compound; case; theory; remark; result
amorphous InGaZnO4 of low density (5.53 g/cm³); O atom (neighbours Zn at 2.04 Å (which has 5 O), Zn at 2.06 Å (4 O), In at 2.07 Å (5 O), In at 2.10 Å (5 O)), defect-free, quenched sample 3, 1 eV broadening, energy scale calibrated to ZnO's measured peak; LAK with a full core hole on r2SCAN geometries; "not checked against measurements; a learned potential made the glass"; "oxygen K-edge photoabsorption cross section at peak 1 of 4 0.83 Mb; oxygen K-edge photoabsorption cross section at peak 2 of 4 0.80 Mb; peak absorption cross section σ_peak at the oxygen K edge (3rd peak out of 4) 0.87 Mb; maximum cross-section of the 4th of 4 peaks in the O K-edge absorption spectrum 0.33 Mb"
amorphous indium gallium zinc oxide with an atomic ratio of In:Ga:Zn = 1:3:6; O atom (neighbours Ga at 1.87 Å (which has 4 O), Zn at 1.96 Å (4 O), In at 2.17 Å (6 O), Zn at 2.24 Å (5 O)), defect-free, melt-quenched sample 3, broadened by 1 eV, energy scale aligned to the experimental peak of ZnO; r2SCAN with half a core hole; "not checked against measurements; a learned potential made the glass"; "oxygen K-edge photoabsorption cross section at peak 1 of 2 1.27 Mb; oxygen K-edge photoabsorption cross section at peak 2 of 2 1.02 Mb"
amorphous indium gallium zinc oxide with an atomic ratio of In:Ga:Zn = 3:1:1; O atom (neighbours Ga at 1.84 Å (which has 5 O), In at 2.08 Å (6 O), In at 2.14 Å (6 O)), defect-free, melt-quenched sample 1, broadened by 1 eV, energy scale aligned to the experimental peak of ZnO; r2SCAN with half a core hole; "not checked against measurements; a learned potential made the glass"; O K-edge XAS cross section at the maximum of the sole peak 1.14 Mb
amorphous In-Ga-Zn oxide (In:Ga:Zn = 1:2:1); "O atom (neighbours Ga at 1.86 Å (which has 5 O), Zn at 1.91 Å (4 O), In at 2.06 Å (5 O); 2.53 Å from the defect) at an O vacancy (charge +2; the missing O was bonded to 1 In and 2 Ga; nearest metals In at 1.8 Å, Ga at 1.9 Å, Ga at 2.2 Å, Ga at 3.5 Å and Zn at 3.7 Å), 1 eV broadening, energy scale calibrated to ZnO's measured peak"; r2SCAN with a full core hole; "not checked against measurements; a learned potential made the glass; includes a lasting rearrangement of the glass"; "oxygen K-edge photoabsorption cross section at peak 1 of 5 0.81 Mb; oxygen K-edge photoabsorption cross section at peak 2 of 5 0.69 Mb; peak absorption cross section σ_peak at the oxygen K edge (3rd peak out of 5) 0.69 Mb; maximum cross-section of the 4th of 5 peaks in the O K-edge absorption spectrum 0.68 Mb; maximum cross-section of the 5th of 5 peaks in the O K-edge absorption spectrum 0.58 Mb"